Calculated properties

zincblende SiC, Sc at the Si position, 3C polytype, charge 0, spin 1/2, about C3v symmetry, nucleus: Sc with 4 C at 2.10 to 2.17 Å, part of the defect, 2.17 Å from the atom with the most spin by DD-PBE0 on HSE06 geometries -> net spin on the atom (in its Voronoi cell) 0.109 electrons
cyclo[C(CH2CH3)CH2CH2CHCH]* → EtCpH* + H* on Rh(100), EtCpH: 1-ethylcyclopentadiene by optB88-vdW//rev-vdW-DF2 (remark: the same calculation in rev-vdW-DF2 missed its lab check) -> activation barrier from the adsorbed reactant 0.27 eV